| compound | system | method | remark | result |
|---|---|---|---|---|
| •Si≡Si3 defect near the SiO₂/Si(001) interface in model 3 | 0.8 Å into the Si from interface 2, total charge 0, reaction: Si• + H2O → Si-OH + H | LC-ωPBE | one path at one site in one model; the bonds that change differ from those named; the released atom ends up bonded, not free; the products have a lower arrangement; not checked against measurements | backward barrier 0.95 eV |
| In dangling bond (backed by two As and two O) near the Al₂O₃/In-terminated InAs(001) interface | 1.0 Å into the InAs from interface 1, the upper cation-terminated (001) face of InAs against Al2O3, total charge 0, reaction: In• + NH3 → In-NH2 + H | LC-ωPBE | one path at one site in one model; the released atom ends up bonded, not free; an end point may not be fully relaxed; may include a change elsewhere in the stack; not checked against measurements | backward barrier 1.32 eV |
| DB_In (back bonds to 2 P + 1 O) near the HfO₂/InP interface on the In-terminated (001) face of InP | 0.9 Å into the InP from interface 2, the lower cation-terminated (001) face of InP against HfO2, total charge +1, reaction: In-H → bare In + H in a nearby bond | r²SCAN | one path at one site in one model; more than one step, with one saddle converged; the products have a lower arrangement; not checked against measurements | backward barrier 0.39 eV |
| near-interface Ge dangling bond with three Ge back-bonds at HfO₂/Ge(001) | 0.7 Å into the Ge from interface 2, the lower (001) face of Ge against HfO2, total charge 0, reaction: Ge-H + HF → Ge-F + H2 | r2SCAN+rVV10 | one path at one site in one model; an end point may not be fully relaxed; more than one step, with one saddle converged; HSE06 and r2SCAN have different tops; not checked against measurements | backward barrier 1.13 eV |
| ScF₃(100), fivefold site | ligand transfer F* + HBr → Br* + HF, which hands Br to a top Sc atom (originally bonded to 5 F), surface unit cell of 1.62 nm² | r2SCAN+rVV10 | this method missed its lab check on barriers; a higher saddle may lie on the way; a lower path may exist; the saddle covers only a later part of the step; the saddle covers only part of the step; the saddle may be that of another motion | transition-state energy relative to the adsorbed products 0.13 eV |
| hydroxylated MgO(111) with 13.1 bridging OH groups nm⁻² | reaction OH* + CF3COOH → O2CCF3* + H2O (surface group's replacement), surface cell area 0.91 nm² | r2SCAN+rVV10 | not checked against measurements; a barrierless path may exist; a higher saddle may lie on the way; a lower path may exist; the saddle covers only a later part of the step; the saddle covers only part of the step; the saddle may be that of another motion | reverse activation barrier with an intermediate as starting state 1.12 eV |
| wurtzite ZnO(101̄0), fluorinated, F coverage 11.9 nm⁻² | etch step HF(g) → F (on 3 Zn) + H (on 1 O), with the surface's O-Zn parted (HF splitting its H-F bond, starting over Zn and O), 1.34 nm² supercell | HSE06-D3(BJ)//r2SCAN+rVV10 | not checked against measurements; a higher saddle may lie on the way; a lower path may exist; the saddle covers only a later part of the step; the saddle covers only part of the step; the surface is metastable, as it has a lower form | backward barrier 0.09 eV |
| O vacancy in the near-interface region of SiO₂ on strained Si₀.₇₅Ge₀.₂₅(001) (matched to Si) | 2.0 Å into the amorphous SiO2 from interface 1, total charge +1, reaction: among the atoms of Si-H-Si, a step that breaks Si-H and forms Si-Si and O-H | HSE | one path at one site in one model; a more direct path may be much lower; the products have a lower arrangement; not checked against measurements | backward barrier 1.75 eV |
| otherwise clean Si₀.₅Ge₀.₅(001)-2×1 with its in-plane lattice constant fixed to that of Si (strain −2.0%) | reaction GaCl2* → GaCl* + Cl* (decomposition of an adsorbed fragment; the group's Cl moves to a surface Ge atom that is two bonds from its site, and its Ga atom bonds to a surface Si atom that is two bonds from its site) at the two atoms of one dimer (Si-GaCl2 and Si-Cl), surface cell area 2.36 nm² | rev-vdW-DF2//r2SCAN+rVV10 | r2SCAN+rVV10 missed its lab check on barriers; may be too high, as neighbouring dimers tilt alike at a saddle; one random arrangement of the alloy; other bonds change too; the saddle may be that of another motion; the surface rearranged as it relaxed | reverse activation barrier Ea(rev) 0.60 eV |
| near-interface Ga dangling bond backed by three N, SiO₂ on GaN(11̄00) | 0.7 Å into the GaN from interface 2, total charge +1, reaction: Ga-H + H on an anion → bare Ga + H2 | HISS | one path at one site in one model; not checked against measurements | backward barrier 0.35 eV |
| H-terminated InN(0001) apart from the reaction site | reaction Ga(C2H5)3(g) + NH2* → NH(Ga(C2H5)2)* + C2H6(g) (exchange with a surface group; the two bonds swap partners) at a surface In atom, θ_H = 0.75 ML, neighbouring In site occupied by H, cell area 1.30 nm² | r2SCAN+rVV10 | not checked against measurements; a higher saddle may lie on the way; a lower path may exist; the saddle covers only a later part of the step; the saddle covers only part of the step; the surface rearranged as it relaxed | energy barrier of the reverse surface reaction, from adsorbed products 0.78 eV |
| H-covered Si(001)-2×1, strained by −1.5% in its plane | reaction H* + H* → H2(g) (recombinative desorption; both atoms leave one Si atom) with both atoms from the first of two neighbouring top atoms that aren't dimerised (SiH-H and SiH-H), 2.29 nm² cell | RPBE//r2SCAN+rVV10 | r2SCAN+rVV10 missed its lab check on barriers; a higher saddle may lie on the way | energy barrier of the reverse surface reaction, from adsorbed products 0.04 eV |